Computed values

When La2NiCu3As4 (space group P-4m2) is calculated with r²SCAN, the intraband plasma frequency is 4.21 eV, the vF,rms is 6.63 ×10⁵ m/s, the ρ0 × λ is 20.8 ×10⁻¹⁶ Ω m², the minimum plasma frequency is 2.07 eV, the ħω_p (max) is 4.94 eV and the ρ0λ along the best axis is 15.8 ×10⁻¹⁶ Ω m².

When La2Pt3Si5 (space group Ibam) is calculated with r²SCAN, the intraband plasma frequency is 3.00 eV, the vF,rms is 4.83 ×10⁵ m/s, the ρ0 × λ is 29.3 ×10⁻¹⁶ Ω m², the minimum plasma frequency is 2.03 eV, the ħω_p (max) is 3.46 eV and the ρ0λ along the best axis is 22.9 ×10⁻¹⁶ Ω m².

We ran r²SCAN + SOC on Na6SrI8 (space group Fm-3m) and found that its magnitude of the valence-band spin splitting is 0.00 meV, its valence-band spin-splitting coefficient α is 0.00 eV Å, its spin splitting ΔCB is 0.00 meV and its SOC-induced spin-splitting parameter α (conduction band) is 0.00 eV Å.

We ran r²SCAN on YPd12Sn3 (space group P4/mmm) and found that its density of states at the Fermi level with spin-orbit coupling is 0.13 per eV per atom.

When Rb5TlCl6 (space group C2/m) is calculated with r²SCAN+rVV10, the effective mass mn* for electrons 6° away from the a axis is 0.93 m_e, the me* along b is 0.96 m_e and the effective electron mass at 6° to the ab-plane normal is 2.1 m_e.

When EuHg3 (space group P63/mmc) is calculated with r²SCAN, the magnetic moment is 0.00 μB per atom.

We ran HSE on MnNb3Se6 (space group P6322) and found that its computed band gap Eg is 0.00 eV.

When Au2SnS3 (space group Cmc21) is calculated with r²SCAN+rVV10, the electron occupation of the 5d subshell per gold atom is 9.6, the VBM-referenced center of mass of the occupied Au 5d partial DOS is -2.98 eV, the electron occupation of the 5s subshell per tin atom is 1.2, the VBM-referenced center of mass of the occupied Sn 5s partial DOS is -8.79 eV, the electron occupation of the 5p subshell per tin atom is 2.0 and the electron occupation of the 3p subshell per sulfur atom is 4.6.

We ran r²SCAN on Ag2Ga3 (space group Fdd2) and found that its unscreened Drude plasma energy is 6.08 eV, its lowest bare plasma energy over all polarisations is 5.90 eV, its lowest plasmon excitation energy is 12.50 eV, its plasmonic figure of merit −ε′/ε″ at 633 nm is 0.90, its percentage of solar radiation absorbed by an opaque slab is 21 % and its visible light transmittance of a 10 nm film is 14 %.

We ran r²SCAN+rVV10 on C17H12F4O (space group P-1) and found that its effective hole mass along a direction tilted 16° from the normal to the a–b plane is 0.89 m_e, its mh* at 20° from [1−10] is 6.7 m_e and its mh* at 25° from [11−1] is 34 m_e.

When NaUIBr4 (space group C2/m) is calculated with r²SCAN+U, the largest magnetic moment from the spin density integrated over an atomic sphere is 1.95 Bohr magnetons.

When LaAuGa3 (space group I4mm) is calculated with r²SCAN, the elastic shear modulus is 40.2 GPa, the E-modulus is 105 GPa, the ν is 0.30, the density is 8.81 g/cm^3, the B is 88.9 GPa and the A^U is 0.28.

When Sc2Fe3Si5 (space group Ibam) is calculated with r²SCAN, the E_f is -0.53 eV atom⁻¹.

When Pt2SbS6 (space group C2/m) is calculated with r²SCAN+rVV10, the interband contribution to ε2 at 3 eV is 19 and the interband contribution to ε2 at 5 eV is 8.5.

When HfNi5Sb (space group P4/mmm) is calculated with r²SCAN, the E_f is -0.25 eV atom⁻¹.

We ran r²SCAN on CeNi4Al (space group Cmmm) and found that its zz component of the Al electric-field-gradient tensor in its principal axis system is -2.14 ×10²¹ V/m², its EFG asymmetry parameter η at the Al site is 0.91, its magnitude of e²qQ/h at the Al site is 7.58 MHz and its position of the highest-frequency peak in the aluminum NQR spectrum is 2.04 MHz.

When MgCu2Zn4 (space group I4/mmm) is calculated with r²SCAN, the E_f is -0.07 eV atom⁻¹.

When C8H4Br3N (space group P21/c) is calculated with r²SCAN+rVV10, the electron effective mass mn* (density of states) is 10 m_e, the conduction-band effective DOS at room temperature is 8e+20 cm⁻³, the spacing of the two lowest CBs is 0.00 eV, the hole effective mass mh* is 11 m_e, the hole density-of-states effective mass is 12 m_e and the effective density of states in the valence band at room temperature is 1e+21 cm⁻³.

We ran r²SCAN+rVV10 on S4At2O15 (space group P1) and found that its shortest S–O distance is 1.42 Å and its shortest At–O distance is 2.12 Å.

When LaMg2SnGe (space group I4mm) is calculated with r²SCAN, the unscreened Drude plasma energy is 4.44 eV, the lowest bare plasma energy over all polarisations is 3.42 eV, the lowest plasmon excitation energy is 13.04 eV, the percentage of solar radiation absorbed by an opaque slab is 45 %, the visible light transmittance of a 10 nm film is 26 % and the hyperbolic bandwidth is 0.00 eV.

We ran r²SCAN on Rb2Zn3PtF12 (space group R-3m) and found that its E_f is -2.44 eV atom⁻¹.

We ran r²SCAN+U on SrCo(PO4)2 (space group C2/m) and found that its compression modulus is 85 GPa.

We ran r²SCAN on Sc3Ta3Ru10B4 (space group Amm2) and found that its E_f is -0.64 eV atom⁻¹.

We ran r²SCAN on Ca5Cu3 (space group P4/mmm) and found that its E_f is 0.00 eV atom⁻¹.